HSE gives Rb incorporated on the K sublattice (next to 7 K and 4 P) in K5AuP2 (P6_3/mmc, No. 194) (1 out of 30) a lattice constant a of 5.677 Å, a lattice constant c of 18.82 Å, a mean distance from the doped site to its 11 nearest neighbours of 3.699 Å and a change in volume per atom of 0.420 %.
GGA-PBEsol predicts that a germanium-for-oxygen substitution (Ge_O) in fluorite CeO2 (1 out of 32) has a lattice constant a of 5.485 Å, a mean distance from the doped site to its 4 nearest neighbours of 2.066 Å and a change in volume per atom of 4.813 %.
GGA-PBEsol gives Ti8In (I4/mmm) a lattice constant a of 8.867 Å, a lattice constant c of 3.908 Å, a density of 5.380 g/cm³, a mean distance to the nearest neighbour of 2.804 Å and a mean distance from Ti to its 12 nearest neighbours of 2.887 Å.
r²SCAN predicts that a lutetium-for-lanthanum substitution (Lu_La) in LaRuGeSi2 (I4mm) (1 out of 9) has a lattice constant a of 4.276 Å, a lattice constant c of 10.14 Å, a mean distance from the doped site to its 17 nearest neighbours of 3.272 Å and a change in volume per atom of -0.902 %.
HSE gives a sulfur-for-selenium substitution (S_Se) in Cd2GeSe4 (I-4) (1 out of 20) a lattice constant a of 5.741 Å, a lattice constant c of 11.58 Å, a mean distance from the doped site to its 3 nearest neighbours of 2.464 Å and a change in volume per atom of -0.561 %.
r²SCAN predicts that a tin-for-gallium substitution (Sn_Ga) in Ti2MnIr2CuGa2 (P-4m2) (1 out of 8) has a lattice constant a of 4.252 Å, a lattice constant c of 6.115 Å, a mean distance from the doped site to its 8 nearest neighbours of 2.679 Å and a change in volume per atom of 1.486 %.
r²SCAN predicts that a rhodium-for-iron substitution (Rh_Fe) in Fe3Ge (Pm-3m) (1 out of 24) has a lattice constant a of 3.678 Å, a mean distance from the doped site to its 12 nearest neighbours of 2.630 Å and a change in volume per atom of 0.952 %.
r²SCAN predicts that a cadmium-for-calcium substitution (Cd_Ca) in Ca2MgPd3Sb4 (P-4m2) (1 out of 8) has a lattice constant a of 4.389 Å, a lattice constant c of 11.99 Å, a mean distance from the doped site to its 16 nearest neighbours of 3.525 Å and a change in volume per atom of -0.320 %.